Calculated properties

AuSn₃ [Im3̄, #204] / DFT (r2SCAN) / E_f -0.02 eV/atom